Computed values

amorphous SiO2 with 4.1 OH/nm², reaction RuCpEt(CO)2 → Ru(C5H5)Et(CO)* + CO (RuCpEt(CO)2 = dicarbonyl(cyclopentadienyl)(ethyl)ruthenium) at a full inhibitor layer of acetic acid (bound by AcOH + OH* → C2H3O2* + H2O; 3.4 per nm²), 1.45 nm² cell, gas at 10 Pa by transition-state theory on HSE06-D3(BJ)//r2SCAN+rVV10 (remark: not checked against measurements; one patch of a glass that a learned potential made; the separated products may be too high; the slab has a lower form; with estimated vibrations) → Arrhenius activation energy of desorption of the gaseous product (250 °C) 0.22 eV, log10 of the rate constant of desorption of the gaseous product in s⁻¹ (250 °C) 12.2
disordered RuO2 layer on Ru(0001), with 3.8 OH per nm² (a model of ruthenium's native oxide), reaction C2H3O2* → CH3* + CO2 at a full inhibitor layer of acetic acid (bound by AcOH + OH* → C2H3O2* + H2O; 3.8 per nm²), 1.57 nm² cell by transition-state theory on rev-vdW-DF2//r2SCAN+rVV10 (remark: r2SCAN+rVV10 missed its lab check on layers' densities and losses; its electronic state is in doubt; one patch of a glass that a learned potential made) → Arrhenius activation energy of desorption of the gaseous product (250 °C) 0.44 eV, log10 of the rate constant of desorption of the gaseous product in s⁻¹ (250 °C) 11.1
Cu2O(100) with 5.6 bridging OH per nm² (a model of copper's native oxide), carrying the product of CoCp(CO)2 → C7H4CoO2* + H* (by C-H scission), reaction Co(CO)2(C5H4)* + H2 → Co(CO)(C5H4)(H2)* + CO (with the co-reactant's H-H bond parted), 1.43 nm² cell, gas at 10 Pa by transition-state theory on rev-vdW-DF2//r2SCAN+rVV10 (remark: not checked against measurements; the precursor's own reaction is doubtful; with estimated vibrations) → Arrhenius activation energy of desorption of the gaseous product (250 °C) 0.13 eV, log10 of the rate constant of desorption of the gaseous product in s⁻¹ (250 °C) 13.0
a-Si3N4 with 4.3 NH2/nm² and 4.3 NH/nm², reaction Ru(tmm)(CO)3 → Ru(tmm)(CO)2* + CO (Ru(tmm)(CO)3 = tricarbonyl(trimethylenemethane)ruthenium) at a full inhibitor layer of pinacolborane (bound by HBpin + H* → BC6H12O2* + H2; 1.7 per nm²), less one molecule per cell,, 1.16 nm² cell, gas at 10 Pa by transition-state theory on rev-vdW-DF2//r2SCAN+rVV10 (remark: not checked against measurements; its edge-sharing tetrahedra may be unusually reactive; one patch of a glass that a learned potential made; the slab has a lower form; with estimated vibrations) → Arrhenius activation energy of desorption of the gaseous product (250 °C) 0.23 eV, log10 of the rate constant of desorption of the gaseous product in s⁻¹ (250 °C) 12.0
a-TiO2 at 4.1 OH nm⁻² with surface-bound O-MoH(C5H5)2* from the Cp2MoH2 + O-H* step with H2 elimination, reaction MoH(C5H5)2* + H2 → MoH2(C5H5)2* + H* (with that H on an atom that held the fragment, and then MoC10H12 leaves to the gas), 1.46 nm² cell, gas at 10 Pa by transition-state theory on optB88-vdW//r2SCAN+rVV10 (remark: not checked against measurements; one patch of a glass that a learned potential made; with estimated vibrations) → Arrhenius activation energy of desorption of the gaseous product (250 °C) 1.29 eV, log10 of the rate constant of desorption of the gaseous product in s⁻¹ (250 °C) 5.7
clean, unfunctionalized surface of amorphous Al2O3, reaction [C6H5N]H* + Ru(EtCp)2 → [C6H5N]Ru(EtCp)* + EtCpH (Ru(EtCp)2 = bis(ethylcyclopentadienyl)ruthenium) at a full inhibitor layer of aniline (bound by aniline → C6H6N* + H*; 2.7 per nm²), 1.11 nm² cell, gas at 10 Pa by transition-state theory on HSE06-D3(BJ)//r2SCAN+rVV10 (remark: not checked against measurements; one patch of a glass that a learned potential made; the separated products may be too high; with estimated vibrations) → Arrhenius activation energy of desorption of the gaseous product (250 °C) 0.60 eV, log10 of the rate constant of desorption of the gaseous product in s⁻¹ (250 °C) 12.2
hydroxylated (0001) surface of wurtzite ZnO with 5.6 bridging OH groups per nm², reaction [C6H6N]* + Hf(NMe2)4 → NMe2* + [C6H6N]Hf(NMe2)3 (Hf(NMe2)4 = tetrakis(dimethylamido)hafnium) at a full inhibitor layer of aniline (bound by aniline + OH* → C6H6N* + H2O; 4.9 per nm²), less one molecule per cell,, 1.44 nm² cell, gas at 10 Pa by transition-state theory on optB88-vdW//r2SCAN+rVV10 (remark: not checked against measurements; a surface atom is drawn up, over an unknown barrier; in the adsorbed product the ligand only bridges to the surface; other bonds change too; the polar slab has an unscreened field; with estimated vibrations) → Arrhenius activation energy of desorption of the gaseous product (250 °C) 1.75 eV, log10 of the rate constant of desorption of the gaseous product in s⁻¹ (250 °C) 6.4
amorphous HfO2 surface with 6.7 OH per nm², after dissociative adsorption Mo(cht)(CO)3 → Mo(cht)(CO)2* + CO, reaction Mo(cht)(CO)2* + H2 → Mo(cht)(CO)2(H2) (which leaves the surface), 1.19 nm² cell, gas at 10 Pa by transition-state theory on r2SCAN+rVV10 (remark: not checked against measurements; one patch of a glass that a learned potential made; the precursor's own reaction is doubtful; the reference surface relaxed to a lower form; the surface rearranged as it relaxed) → Arrhenius activation energy of desorption of the gaseous product (250 °C) 0.92 eV, log10 of the prefactor of desorption of the gaseous product in s⁻¹ (250 °C) 17.7, log10 of the rate constant of desorption of the gaseous product in s⁻¹ (250 °C) 8.8
bare Mo(110), reaction [O]* + Mo(CO)6 → [O]Mo(CO)5* + CO at a full inhibitor layer of acetic acid (bound by AcOH → C2H3O* + O* + ½ H2; 3.9 per nm²), 1.54 nm² cell, gas at 10 Pa by transition-state theory on r2SCAN+rVV10 (remark: not checked against measurements; with estimated vibrations) → Arrhenius activation energy of desorption of the gaseous product (250 °C) 1.34 eV, log10 of the prefactor of desorption of the gaseous product in s⁻¹ (250 °C) 19.0, log10 of the rate constant of desorption of the gaseous product in s⁻¹ (250 °C) 6.1
amorphous WO3 with 4.1 OH per nm² (a model of tungsten's native oxide), carrying the product of O-H* + Ru(EtCp)(dmpd) → O-Ru(EtCp)* + Hdmpd, reaction Ru(EtCp)* + H2 → RuH* + EtCpH, 1.46 nm² cell, gas at 10 Pa by transition-state theory on optB88-vdW//r2SCAN+rVV10 (remark: not checked against measurements; a structure isn't fully relaxed; one patch of a glass that a learned potential made; the precursor's own reaction is doubtful; with estimated vibrations) → Arrhenius activation energy of desorption of the gaseous product (250 °C) 3.35 eV, log10 of the rate constant of desorption of the gaseous product in s⁻¹ (250 °C) -13.3
bare W(110), reaction C9H13O3Si* + H2O → SiPh(OMe)3 + OH* at a full inhibitor layer of trimethoxy(phenyl)silane (bound by SiPh(OMe)3 → SiC9H13O3* + ½ H2; 1.3 per nm²), 1.48 nm² cell, gas at 10 Pa by transition-state theory on rev-vdW-DF2//r2SCAN+rVV10 (remark: r2SCAN+rVV10 missed its lab check on layers' densities and losses; some of the layer's molecules broke further as it was packed) → Arrhenius activation energy of desorption of the gaseous product (250 °C) 3.13 eV, log10 of the rate constant of desorption of the gaseous product in s⁻¹ (250 °C) -7.7
(NH2 + H)/Si(100)-(2×1) (1 NH2 and 1 H per dimer, all NH2 on the same side of the row), reaction [C4H9S]* + HfCl4 → Cl* + [C4H9S]HfCl3 at a full inhibitor layer of butanethiol (bound by BuSH + NH2* → C4H9S* + NH3; 3.4 per nm²), 1.18 nm² cell, gas at 10 Pa by transition-state theory on rev-vdW-DF2//r2SCAN+rVV10 (remark: not checked against measurements; the separated products may be too high; with estimated vibrations) → Arrhenius activation energy of desorption of the gaseous product (250 °C) 0.72 eV, log10 of the rate constant of desorption of the gaseous product in s⁻¹ (250 °C) 12.5
clean TiN(100), reaction Mo(cht)(CO)3 → Mo(cht)(CO)2* + CO* (and then CO leaves to the gas; Mo(cht)(CO)3 = tricarbonyl(cycloheptatriene)molybdenum) at a full inhibitor layer of ethanol (bound by EtOH → C2H5O* + ½ H2; 6.7 per nm²), less one molecule per cell,, 1.78 nm² cell, gas at 10 Pa by transition-state theory on rev-vdW-DF2//r2SCAN+rVV10 (remark: not checked against measurements; with estimated vibrations) → Arrhenius activation energy of desorption of the gaseous product (250 °C) 0.64 eV, log10 of the rate constant of desorption of the gaseous product in s⁻¹ (250 °C) 9.7
wurtzite-structure (B4) CoO(0001) with 5.7 bridging OH per nm², standing in for the native oxide of cobalt, reaction O-H* + HfCp2Me2 → O-Hf(C5H5)2Me* + CH4 (HfCp2Me2 = bis(cyclopentadienyl)dimethylhafnium), 1.40 nm² cell, gas at 10 Pa by transition-state theory on optB88-vdW//r2SCAN+rVV10 (remark: not checked against measurements; this method nearly closes the oxide's gap) → Arrhenius activation energy of desorption of the gaseous product (250 °C) 0.18 eV, log10 of the rate constant of desorption of the gaseous product in s⁻¹ (250 °C) 12.6
amorphous Ta2O5 with 4.7 OH per nm², carrying the product of O-H* + MoOCl4 → O-MoOCl3* + HCl, reaction MoOCl3* + H2 → MoHOCl2* + HCl, 1.27 nm² cell, gas at 10 Pa by transition-state theory on optB88-vdW//r2SCAN+rVV10 (remark: not checked against measurements; one patch of a glass that a learned potential made; the precursor's own reaction is doubtful; the slab has a lower form) → Arrhenius activation energy of desorption of the gaseous product (250 °C) 0.40 eV, log10 of the rate constant of desorption of the gaseous product in s⁻¹ (250 °C) 10.9
Ru(0001), with a quarter layer of O in hcp hollows (2×2), reaction O-[C3H9Si]* + Hf(NMe2)4 → O-Hf(NMe2)3* + [C3H9Si]NMe2 (Hf(NMe2)4 = tetrakis(dimethylamido)hafnium) at a full inhibitor layer of (dimethylamino)trimethylsilane (bound by SiMe3(NMe2) → SiC3H9* + C2H6N*; 1.1 per nm²), 1.76 nm² cell, gas at 10 Pa by transition-state theory on r2SCAN+rVV10 (remark: not checked against measurements; the separated products may be too high; with estimated vibrations) → Arrhenius activation energy of desorption of the gaseous product (250 °C) 1.37 eV, log10 of the prefactor of desorption of the gaseous product in s⁻¹ (250 °C) 19.9, log10 of the rate constant of desorption of the gaseous product in s⁻¹ (250 °C) 6.6
hydroxylated rutile-type SnO2(110) with 4.7 μ1-OH and 4.7 μ2-OH per nm², reaction O-H* + HfCl4 → O-HfCl3* + HCl, 1.29 nm² cell, gas at 10 Pa by transition-state theory on rev-vdW-DF2//r2SCAN+rVV10 (remark: not checked against measurements; sensitive to the slab's thickness) → Arrhenius activation energy of desorption of the gaseous product (250 °C) 0.30 eV, log10 of the rate constant of desorption of the gaseous product in s⁻¹ (250 °C) 12.6
amorphous MoO3 with 4.1 OH/nm² (model of the native oxide on Mo), reaction O-H* + Hf(NMe2)4 → O-Hf(NMe2)3* + HNMe2 (Hf(NMe2)4 = tetrakis(dimethylamido)hafnium) at a full inhibitor layer of bis(dimethylamino)dimethylsilane (bound by SiMe2(NMe2)2 + H* → SiC4H12N* + C2H7N; 2.0 per nm²), 1.46 nm² cell, gas at 10 Pa by transition-state theory on r2SCAN+rVV10 (remark: not checked against measurements; one patch of a glass that a learned potential made; with estimated vibrations) → Arrhenius activation energy of desorption of the gaseous product (250 °C) 0.91 eV, log10 of the prefactor of desorption of the gaseous product in s⁻¹ (250 °C) 18.8, log10 of the rate constant of desorption of the gaseous product in s⁻¹ (250 °C) 10.0
amorphous InGaZnO4 with 6.9 OH/nm², reaction O-H* + MoF6 → O-MoF5* + HF (with that O pulled off the surface in the product's settled form), 1.16 nm² cell, gas at 10 Pa by transition-state theory on HSE06-D3(BJ)//r2SCAN+rVV10 (remark: not checked against measurements; a lower, reacted state exists; one patch of a glass that a learned potential made; other bonds change too; the slab has a lower form; with estimated vibrations) → Arrhenius activation energy of desorption of the gaseous product (250 °C) 0.86 eV, log10 of the rate constant of desorption of the gaseous product in s⁻¹ (250 °C) 8.1
Si0.5Ge0.5(100) with OH on each dimer's Si and H on its Ge, on alternate sides of the row, reaction Ge-H* + Ru(EtCp)2 → Ge-Ru(EtCp)* + EtCpH (Ru(EtCp)2 = bis(ethylcyclopentadienyl)ruthenium), 1.22 nm² cell, gas at 10 Pa by transition-state theory on optB88-vdW//r2SCAN+rVV10 (remark: not checked against measurements; one random arrangement of the alloy) → Arrhenius activation energy of desorption of the gaseous product (250 °C) 1.67 eV, log10 of the rate constant of desorption of the gaseous product in s⁻¹ (250 °C) 3.3
bare platinum(111), reaction [C4H9S]* + MoCl5 → Cl* + [C4H9S]MoCl4 at a full inhibitor layer of butanethiol (bound by BuSH → C4H9S* + ½ H2; 5.4 per nm²), 1.67 nm² cell, gas at 10 Pa by transition-state theory on optB88-vdW//r2SCAN+rVV10 (remark: not checked against measurements; each molecule is taken to wait as the bound ion; its electronic state is in doubt; the separated products may be too high; with estimated vibrations) → Arrhenius activation energy of desorption of the gaseous product (400 °C) 1.39 eV, log10 of the rate constant of desorption of the gaseous product in s⁻¹ (400 °C) 9.6
clean (010) surface of orthorhombic NiSi (Pnma, b < a and b < c), reaction [C4H9S]* + Ru(tmm)(CO)3 → [C4H9S]Ru(tmm)(CO)2* + CO (Ru(tmm)(CO)3 = tricarbonyl(trimethylenemethane)ruthenium) at a full inhibitor layer of butanethiol (bound by BuSH → C4H9S* + H*; 4.4 per nm²), 1.13 nm² cell, gas at 10 Pa by transition-state theory on optB88-vdW//r2SCAN+rVV10 (remark: not checked against measurements; the slab has a lower form; with estimated vibrations) → Arrhenius activation energy of desorption of the gaseous product (250 °C) 0.70 eV, log10 of the rate constant of desorption of the gaseous product in s⁻¹ (250 °C) 9.4
θ-TaN(0001) with every next-layer N site taken by NH, reaction N-H* + MoO2Cl2 → N-MoO2Cl* + HCl, 0.89 nm² cell, gas at 10 Pa by transition-state theory on optB88-vdW//r2SCAN+rVV10 (remark: not checked against measurements; a structure isn't fully relaxed; its electronic state is in doubt; with estimated vibrations) → Arrhenius activation energy of desorption of the gaseous product (250 °C) 0.28 eV, log10 of the rate constant of desorption of the gaseous product in s⁻¹ (250 °C) 12.4